With AM05, we obtain for a neutral Hg antisite on the Zn site (next to 4 Te) in Hg1 Se1 Te1 Zn1 in P3m1 (32-atom simulation cell, with respect to the elemental phases) (remark: doubtful: it includes the strain energy of another functional's geometry) a defect formation enthalpy ΔH_f of 0.55 eV.
Calculations on neutral Cu at an interstitial site in Al4 As1 Ga3 P6 in R3m (56-atom simulation cell, with respect to the elemental phases) with DFT (PBEsol) yield a defect formation enthalpy ΔH_f of 1.58 eV.
Calculations on a neutral B-site vacancy (site 3 of 6) in As1 B3 N2 in P3m1 (48-atom simulation cell, with respect to the elemental phases) with r²SCAN+rVV10 yield a defect formation enthalpy ΔH_f of -3.21 eV.
With r2SCAN meta-GGA, we obtain for a neutral Mo antisite on the Pt site in Al1 Mo6 Pt1 in P-4m2 (32-atom simulation cell, with respect to the elemental phases) a defect formation enthalpy ΔH_f of 0.79 eV.
With r2SCAN meta-GGA, we obtain for a neutral Pt antisite on the Si site (9-fold site) in Ni1 Pt2 Si4 in R-3m (28-atom simulation cell, with respect to the elemental phases) a defect formation enthalpy ΔH_f of 0.33 eV.
With HSE06 hybrid DFT, we obtain for a neutral P-site vacancy (site 1 of 2) in As1 In6 N2 P3 in Cm (36-atom simulation cell, with respect to the elemental phases) (remark: doubtful: it includes the strain energy of another functional's geometry) a defect formation enthalpy ΔH_f of 1.84 eV.
With r2SCAN meta-GGA, we obtain for a neutral Sn vacancy (next to 6 S) in a sheet of Sn4TeS7 (36-atom cell, from the pure elements) a defect formation enthalpy ΔH_f of 4.13 eV.
Calculations on a neutral Pd-site vacancy in Cs2 H2 Pd1 in I4/mmm (25-atom simulation cell, with respect to the elemental phases) with r2SCAN meta-GGA yield a defect formation enthalpy ΔH_f of 0.91 eV.